Simulation summary

When a N atom occupying an O lattice site neighboring a Ca atom occupying an Al lattice site in corundum (alumina) (charge +1, spin 1/2, about C1 symmetry, nucleus: O with 1 N at 1.42 Å and 2 Al at 1.87 to 2.07 Å, 1.42 Å from the atom with the most spin) is calculated with r²SCAN on HSE06 geometries (remark: this charge is never the stable one; in a test radical the isotropic part was over 25% off the all-electron value), the ¹⁷O A_iso is -15.0 MHz and the anisotropic ¹⁷O hyperfine coupling constant b (A∥ = a + 2b) is -15.4 MHz.
When an ordered monolayer of the thiol C11H22S (R-SH → RS* + H*, R = undec-10-enyl, H* on a surface anion) on bare GaN(10-10) (3.04 molecules per nm², 1 per cell) is calculated with rev-vdW-DF2 (remark: this kind of calculation missed its lab check), the monolayer height, measured from the uncoated surface's highest atom to the molecules' highest atom with H omitted is 9.0 Å.
When a Ga atom (bonded to 4 O; 3.13 Å from the defect) at an O vacancy (charge 0; the missing O was bonded to 1 In, 1 Ga and 2 Zn; nearest metals Ga at 1.6 Å, In at 1.6 Å, Zn at 2.7 Å, Zn at 2.9 Å and Ga at 3.1 Å) in non-crystalline In–Ga–Zn oxide with [In]:[Ga]:[Zn] = 1:1:2 is calculated with r2SCAN (remark: such values missed their lab check; a learned potential made the glass), the ⁷¹Ga quadrupolar coupling constant C_Q is 22.2 MHz and the EFG tensor asymmetry is 0.74.
When gaseous Te(NHMe)(NEtMe) (name: (ethylmethylamido)(methylamido)tellurium) is calculated with binary-encounter-Bethe (BEB) theory on Hartree-Fock orbitals with an ωB97M-V threshold (remark: not checked against measurements), the electron ionization (EI) cross-section peak energy is 70 eV.
When the elementary step SiH3N(C(CH3)(NCH3))(CH3)* → H* + SiH2N(C(CH3)(NCH3))(CH3)* on Ni/Si-terminated NiSi(010), axis setting b < a < c is calculated with r²SCAN+rVV10//rev-vdW-DF2 (remark: not checked against measurements), the surface reaction energy ΔE, each adsorbate in its own cell is -1.09 eV.
When Ir on one top-plane Si site of the Si-terminated hexagonal MoSi2(10-11) surface is calculated with RPBE on rescaled rev-vdW-DF2 geometries (remark: the same calculation in rev-vdW-DF2 missed its lab check on pure metals; metastable, as a structure with a displaced host atom lies lower), the energy to replace one silicon atom with iridium using the elemental solids as reservoirs is 1.23 eV and the E_seg (vs. equivalent site 4.5 Å deep, negative when this site is preferred) is -0.48 eV.
We ran HSE06 on nitrogen on the oxygen site with added hydrogen near the interface of a-SiO2 on a-InGaZnO4 (at a depth of 1.3 Å in amorphous SiO2 from interface 1) (remark: one site in one model; not checked against measurements) and found that its Eb(H) referenced to H interstitial 4.1 Å inside a-SiO2, bound > 0, EF = midgap of a-InGaZnO4 is 1.72 eV and its H dissociation energy to interstitial H 4.1 Å into a-SiO2, EF at the CBM of a-InGaZnO4 is 2.32 eV.
When the recoil ejection of H from the surface of dimerized Si0.5Ge0.5(100) (2×1) with one H adsorbed on every dimer atom (hydrogen at a depth of 0.08 Å from the slab's highest atom, attached through 1 H–Si bond, recoiling perpendicularly outward, 0 K, 1.22 nm² cell) is calculated with r²SCAN molecular dynamics (remark: not checked against measurements), the est. post-escape outward K.E. of H (recoil energy 3.707 eV) is 0.09 eV and the est. post-escape outward K.E. of H (recoil energy 5.213 eV) is 1.65 eV.
We ran optB86b-vdW on r²SCAN geometries on Sb migration by the vacancy mechanism in WSi2 in I4/mmm (on Si's site, paired with a vacancy of Si) (remark: not checked against measurements; activation energies built on it missed their lab check) and found that its migration barrier within the (001) plane is 0.98 eV, its upper bound on the barrier to 3D long-range migration, Em is 1.69 eV and its peak energy of the highest impurity–vacancy exchange step, measured from the most strongly bound impurity–vacancy pair is 0.87 eV.
When the gas-phase ligand exchange Rh(C2H4)2(acac) + AlCl3 → Rh(C2H4)2Cl + Al(acac)Cl2 (acac: acetylacetonate) is calculated with ωB97M-V//ωB97X-D3(BJ) (remark: not checked against measurements), the singlet TS enthalpy at 298 K with respect to the isolated reactants (step 2 of 2) is -140.6 kJ mol⁻¹.
When Hf on Al's site next to Si on Al's site in wurtzite AlN in P63mc (charge -1, spin 1/2, about Cs symmetry, nucleus: N with 1 Si at 1.87 Å and 3 Al at 1.90 to 1.92 Å, 3.95 Å from the atom with the most spin, mean of 2 alike) is calculated with PBEsol on HSE06 geometries, the isotropic hyperfine parameter A_iso of ¹⁴N is 12.4 MHz, the ¹⁴N anisotropic hyperfine constant b (A∥ = a + 2b) is 1.08 MHz, the CQ(¹⁴N) is 0.97 MHz and the local spin population from Voronoi analysis is 0.026 electrons.
When Ti on Hf's site next to a vacancy of O in HfSiO4 in I41/amd (charge -1, spin 1/2, about Cs symmetry, nucleus: Ti with 7 O at 2.11 to 2.27 Å, part of the defect and with the most spin) is calculated with HSE06 (remark: not checked against measurements), the CQ(⁴⁷Ti) is 60.5 MHz and the asymmetry parameter of the electric-field-gradient (EFG) tensor is 0.55.
We ran r2SCAN on an interstitial Ar atom in orthorhombic MoN (molybdenum mononitride) in Pnma, orthorhombic (Ar_N plus the displaced N atom, 1 bar Ar atmosphere, compound formation excluded) (remark: not checked against measurements; the defect's cell may have distorted, which slightly raises its energy; the small cell strains the interstitial, raising its energy) and found that its log10 of the argon solubility (atoms per host atom) at 100 °C is -179.0, its log10 of the argon solubility (atoms per host atom) at 400 °C is -102.3 and its log10 of the argon solubility (atoms per host atom) at 800 °C is -66.8.
We ran r²SCAN with HSE06 band edges + a hydrogenic model with r²SCAN's band mass on a B atom occupying a Zn lattice site in cubic ordered Mg0.125Zn0.875Se in F-43m, cubic (ordered alloy, Wyckoff 24g, coordinated by 4 Se at an average distance of 2.46 Å, most favourable growth limit, chemical potentials relative to the elemental phases of -0.37 eV (B) and -1.6 eV (Zn)) (remark: not checked against measurements) and found that its defect formation energy at the valence band maximum (q = 0) is 2.62 eV.
When the transition state for hydrolysis of the Ta-O bond of the TaO(OH)2-OTaO(OH)2 cluster model of Ta2O5 in water (4 further explicit waters, in pure water, hydrolysis; at this point: Ta-O breaks) is calculated with B3LYP-D4/C-PCM, the distance between the central Ta and the leaving O is 2.930 Å and the imag. freq. (abs. value) is 65 1/cm.
When an O vacancy defect neighboring an Al atom occupying a Ga lattice site in monoclinic gallium oxide (mean bond lengths 2.00 Å to the 6 O neighbours of the Ga site and 1.87 Å to the 3 Ga neighbours of the O site, net magnetization 1 μB at charge +1 and 0 μB at charge 0, metastable configuration of charge +1) is calculated with r²SCAN + one-dimensional multiphonon theory with HSE06 coupling (remark: one charge is never the lowest (negative U); the pair isn't bound at some charges; near or past the s-wave limit, so it only shows fast capture; such values missed their lab check badly, and real capture can be far faster), the electron capture cross section by direct multiphonon emission at 300 K for the defect in charge state +1 is 2e-13 cm².